{"formula": "strontium bismuth oxide (Sr4Bi2O)", "sg": "No. 107", "xc": "GGA-PBEsol", "ΔEf [eV atom⁻¹]": -1.53}
{"formula": "LiIrGa2", "sg": "Fm-3m", "xc": "PET-OMat-S (machine-learned potential)", "ΔEf [eV atom⁻¹]": -0.50}
{"formula": "intermetallic Ru2Al7", "sg": "No. 162", "xc": "HSE06", "remark": "doubtful: it includes the strain energy of another functional's geometry", "ΔEf [eV atom⁻¹]": -0.31}
{"formula": "copper zirconium antimonide (CuZr2Sb3)", "sg": "No. 115", "xc": "LDA", "ΔEf [eV atom⁻¹]": -0.53}
{"formula": "intermetallic MgIr2Al3", "sg": "No. 123", "xc": "r²SCAN", "ΔEf [eV atom⁻¹]": -0.66}
{"formula": "palladium nickel copper silicide (PdNiCuSi)", "sg": "No. 119", "xc": "GGA-PBEsol", "ΔEf [eV atom⁻¹]": -0.39}
{"formula": "barium hafnium sulfide", "sg": "No. 12", "xc": "r2SCAN+SOC", "ΔEf [eV atom⁻¹]": -2.12}
{"formula": "intermetallic TaAu", "sg": "No. 129", "xc": "GGA-PBEsol", "ΔEf [eV atom⁻¹]": -0.12}
{"formula": "strontium silver nitride (Sr6AgN)", "sg": "No. 12", "xc": "GGA-PBEsol", "ΔEf [eV atom⁻¹]": -0.24}
{"formula": "HgGa2S2Se2", "sg": "No. 5", "xc": "LDA", "remark": "doubtful: it includes the strain energy of another functional's geometry", "ΔEf [eV atom⁻¹]": -0.56}
{"formula": "ordered MoSi0.5Ge0.5", "sg": "No. 65", "xc": "HSE06", "remark": "doubtful: it includes the strain energy of another functional's geometry", "ΔEf [eV atom⁻¹]": 0.13}
{"formula": "Au3Ag2", "sg": "I4/mmm", "xc": "r²SCAN", "ΔEf [eV atom⁻¹]": -0.07}
{"formula": "scandium telluride (Sc2Te)", "sg": "No. 164", "xc": "revTPSS", "ΔEf [eV atom⁻¹]": -0.65}
{"formula": "cesium rubidium calcium antimonide (CsRbCa2Sb2)", "sg": "No. 99", "xc": "LDA", "ΔEf [eV atom⁻¹]": -0.95}
{"formula": "K2MgSiS4", "sg": "No. 121", "xc": "TM", "ΔEf [eV atom⁻¹]": -1.29}
{"formula": "ScSbO4", "sg": "Cmmm", "xc": "MACE-MPA-0 (machine-learned potential)", "ΔEf [eV atom⁻¹]": -2.50}